Computed values

- Te, (0001) film, around 12 angstroms thick, outermost tellurium swapped out for selenium: PW91 theoretical band gap 0.0 eV
- K2NiF4-type Ba₂PbO₄(001) surface, 13.4 Å slab: HSE06@PBE E_vac − E_CBM 2.6 eV